Simulation summary

According to MACE-MPA-0 (machine-learned potential), tetragonal CaNi₄Si₂ (space group P4₂/mnm) has a cell volume per atom of 13.6 A^3/atom.

At the HSE06 level, trigonal V₂Nb₂C₃Si (space group P3m1) (remark: doubtful: it includes the strain energy of another functional's geometry) shows a heat of formation of -0.60 eV atom⁻¹.

According to PBEsol, tetragonal BaPtAuAsSb (space group P4/nmm) has a heat of formation of -0.74 eV atom⁻¹.

At the HSE06 level, tetragonal ordered Na₀.₅Li₀.₅BeSb (space group P4mm) shows a calculated VBM–CBM gap of 1.31 eV.

At the HSE06 level, rhombohedral ordered CaSn₀.₇₅Ge₀.₂₅N₂ (space group R3̄m) shows a calculated widest band gap in the vicinity of the Fermi level of 2.551 eV and a calculated electronic gap between occupied and empty levels of 2.551 eV.

According to PBEsol+DMFT, orthorhombic WMo₂CrC₄ (space group Imm2) has a maximum long-time d-shell magnetic moment in the paramagnetic phase of 0.091 Bohr magnetons, a largest instantaneous d-shell magnetic moment of 1.860 Bohr magnetons and an effective mass enhancement of 1.097.

At the r2SCAN+D3(BJ) level, a nanosheet of triclinic CuAsO₂ (space group P1̄) (2 layers) shows an ionization energy of 4.51 eV.

According to r2SCAN, a Cd_Cu center in orthorhombic CsUCuS₃ (space group Cmcm) (25% Cd) has a DOS within ~0.4 eV of EF of 0.317 states/eV per atom, a spin polarization near the Fermi level of 99.97 %, a M_tot per cell of 9 Bohr magnetons and a maximum site-projected spin moment of 2.252 Bohr magnetons.